Formula & Space group & Theory & Remark & Formation energy per atom [eV atom⁻¹] \\
\hline
hexagonal SrLiAs & P-6m2 & GGA-PBEsol & - & -0.95 \\
tetragonal TaPd2 & I4/mmm & RPA@r2SCAN & - & -0.49 \\
tetragonal SrAgO2 & P4/mmm & r2SCAN+D4 & - & -1.70 \\
tetragonal Mg4La & I4/m & GGA-PBEsol & - & -0.05 \\
HfNbW2C4 & Pmm2 & GGA-PBEsol & - & -0.35 \\
NbWS4 & Amm2 & DFT-LDA & doubtful: it includes the strain energy of another functional's geometry & -1.12 \\
Cd3HgZn2Te3Se3 & Cm & PET-OMat-S (machine-learned potential) & - & -0.48 \\
trigonal SrMgAu2Ge2 & P-3m1 & SCAN & - & -0.71 \\